Calculated properties

crystal, space group, system, theory, remark, result
Ca3Te2S, P-3m1, -, r2SCAN+rVV10, -, "rms displacement at 298 K (Ca, c) 0.102 Å; rms displacement at 298 K (Ca, perpendicular to c) 0.102 Å; rms displacement at 298 K (Te, c) 0.094 Å; rms displacement at 298 K (Te, perpendicular to c) 0.095 Å; rms displacement at 298 K (S, c) 0.096 Å; rms displacement at 298 K (S, perpendicular to c) 0.096 Å"
Na3Li3Fe2F12 fluoride garnet, -, -, r2SCAN+U, without LO-TO splitting, highest zone-center phonon 620 cm-1
orthorhombic Cs2Ni3S4, "Fmmm, #69", for T = 600 K, r2SCAN, -, lattice thermal conductivity 1.4 W/(m K); isotopically pure lattice thermal conductivity 1.4 W/(m K); lattice thermal conductivity in 100 nm grains 1.3 W/(m K); lattice thermal diffusivity 0.83 mm²/s; isochoric heat capacity 1.65 MJ/(m³ K); heat capacity weighted anharmonic linewidth percent of frequency 3.1
hexagonal AuTaS2, "P-6m2, #187", -, r2SCAN, -, vibrational free energy (50 K) 42 meV/atom; vibrational free energy (100 K) 38 meV/atom; vibrational free energy (200 K) 20 meV/atom; vibrational free energy (298 K) -7 meV/atom; vibrational free energy (600 K) -131 meV/atom; vibrational free energy (1000 K) -354 meV/atom
tetragonal AgAlSe2, "P42/m, #84", -, r2SCAN+rVV10, -, rms displacement along one axis at 0 K (Ag) 0.062 Å; rms displacement along one axis at 0 K (Al) 0.057 Å; rms displacement along one axis at 0 K (Se) 0.049 Å
A-site-ordered perovskite CaCu3Ru4O12, -, -, r2SCAN, -, mean on site force constant (Ca) 67 N/m; mean on site force constant (Cu) 257 N/m; mean on site force constant (Ru) 411 N/m; mean on site force constant (O) 201 N/m
monoclinic AgGa5Se8, "C2, #5", for T = 300 K, r2SCAN, -, cubic forces at classical thermal displacements percent of harmonic 18; four phonon percent of heat carrying phonons scattering 14; tunnelling percent of conductivity 4
tetragonal BaNdCuO2(BO3), "P4bm, #100", for T = 600 K, r2SCAN, -, cubic forces at classical thermal displacements percent of harmonic 21; four phonon percent of heat carrying phonons scattering 23; tunnelling percent of conductivity 26